Computed values

Crystal  Symmetry  System  Functional  Calculated band gap [eV]
BaV2PdO8  P-3  -2% biaxial strain in the (11-20) plane  vdW-DF2  1.5